Calculated properties

Formula & Symmetry & Functional & Remark & Heat of formation [eV atom⁻¹] \\
\hline
TiHfPt2Se8 & P2/m & r2SCAN+rVV10 & doubtful: it includes the strain energy of another functional's geometry & -0.8 \\
Y2Rh4AlGe3 & P-4m2 & LDA & - & -0.9 \\